Computed values

When the reaction HCOOH* → COOH* + H* on Ru(10-15) precovered with 1.8 PhEt per nm² (1.69 nm² cell, PhEt: ethylbenzene) is calculated with optB88-vdW//rev-vdW-DF2 (remark: the same calculation in rev-vdW-DF2 missed its lab check on clean surfaces' barriers; an adsorbed state may be short-lived; the saddle is mainly another motion than the bond's breaking), the forward activation barrier from the adsorbed reactant is 0.16 eV.
When the initially bare Cu₂O(111) surface at HBr coverage of 9.7 nm⁻² (1.24 nm² cell) is calculated with r²SCAN+rVV10 (remark: a rebuilt layer, which a real surface needn't reach), the E_HOMO of the slab's top half (vs. vacuum level) is -5.37 eV and the LUMO level of the upper half of the slab relative to vacuum is -3.94 eV.
We ran PBEsol on r²SCAN geometries on W-site Ta in amorphous Ni₅₅W₄₅ (mean over sites) (remark: the same calculation in r2SCAN missed its lab check; a learned potential made the glass; only 1 site gave a value; sites were chosen for an easy hop of the host's atom) and found that its ΔEa vs W self-diffusion, vacancy hop (barrier difference − binding) is -0.37 eV.
When tris(dimethylamido)(cyclopentadienyl)hafnium on pristine tungsten (110) (coverage 0.88 per nm², intact) is calculated with r²SCAN+rVV10 (remark: partly dissociated, with a bond stretched by over 18%), the shortest adsorbate–surface Hf–W distance is 3.02 Å, the shortest adsorbate–surface C–W distance is 2.17 Å, the largest Δd(Hf-C) on adsorption is 2.727 Å, the largest Δd(Hf-N) on adsorption is 0.222 Å and the maximum change in C–C bond length upon adsorption is 0.097 Å.
We ran HISS + transition-state theory with r²SCAN prefactors on an O vacancy holding two H in amorphous In-Ga-Zn oxide (In:Ga:Zn = 5:1:3) (mean over sites) (remark: a learned potential made the glass; not checked against measurements; a larger cell would probably lower r2SCAN's barrier at most sites) and found that its log₁₀(k/s⁻¹), 2 M–H → H₂ via the lowest barrier, charge state 0, 250 °C is 0.5.
When the gas-phase dissociation YCl2(OSiMe3)⁻ → YCl2 + OSiMe3⁻ is calculated with ωB97M-V//ωB97X-D3(BJ) (remark: not checked against measurements), the dissociation energy D_0 is 4.06 eV.
When the reaction O-Ti(NMe2)3* + H2O → O-Ti(NMe2)2(OH)* + HNMe2 (co-reactant's ligand exchange; following O-H* + Ti(NMe2)4 → O-Ti(NMe2)3* + HNMe2; the grafted Ti is bonded to two O and one OH of the surface) on amorphous Ta₂O₅ with a surface OH concentration of 4.7 per nm² (1.27 nm² cell) is calculated with r²SCAN+rVV10 (remark: not checked against measurements; one patch of a glass that a learned potential made), the adsorption energy of the reactant before it reacts (negative values mean binding) is -0.88 eV and the energy of reaction from isolated reactants to isolated products, at the best site identified is -1.16 eV.
We ran PBE0-D3(BJ)/SMD//B3LYP-D4 on acid-mediated hydrolysis of the silicon–chlorine bond by aqueous H₃O⁺ on a halogen-etched silicon surface modeled as a Si(SiH₃)₃–Cl cluster (2 further explicit waters, etchant at 1 mol/L, associative path) (remark: this method missed its lab check; the change with temperature is unreliable; rough, as its top isn't a saddle; probably too high, as the hydronium must stay beside the bond) and found that its log10 of the reaction rate per bond in 1/s from the Eyring equation at 80 °C with 1 M etchant is -1.0 and its log10 of the reaction rate per bond in 1/s from the Eyring equation at 160 °C with 1 M etchant is 0.0.
We ran binary-encounter-Bethe (BEB) theory on G0W0 levels//ωB97X-D3(BJ) on gaseous InMe2(OSiMe3) (name: dimethyl(trimethylsiloxo)indium) (remark: this method missed its lab check) and found that its total electron ionization (EI) cross-section maximum is 26.0 Å².
We ran HISS on Zr on Si's site next to a vacancy of O in alpha-quartz SiO2 [P3221] (net spin 0 μB at charge +2 and 1 μB at charge +1, in a metastable form at charge +1) (remark: it has rearranged away from the named sites; one charge is never the lowest (negative U); an unsure charge correction; one vibration describes it poorly; such barriers missed their lab check, and real ones can be far lower) and found that its Marcus barrier for hole capture in charge state +1 is 1.93 eV.
We ran r²SCAN ΔSCF on an In atom (neighbours O at 2.16, 2.19, 2.19 and 2.20 Å; H at 1.82 Å; nearest metal Ga at 3.37 Å; 1.82 Å from the defect) at interstitial H (charge -1; as H on metal; nearest metals In at 1.8 Å, Zn at 2.2 Å, In at 2.8 Å, In at 3.2 Å and In at 3.2 Å) in amorphous oxide with a metal composition of In:Ga:Zn = 10:1:1 (remark: not checked against measurements; a learned potential made the glass; usually not the lowest form at this charge; includes a lasting rearrangement of the glass; without the cell's charged background, about 0.2 eV higher per unit of positive charge) and found that its In 3d core-level binding energy shift relative to the In average in the defect-free film is 0.08 eV.
When the band of the antisymmetric C-H stretch of CH3 bonded to Si (4 modes per cell) at the reacting site after the step SiMe3(NMe2) → SiMe3* + NMe2* on pristine β-Ga₂O₃(010) (1.4 nm² cell) is calculated with rev-vdW-DF2 (remark: not checked against measurements; the product may have lower forms), the IR intensity per cell with the field normal to the surface is 13 km/mol.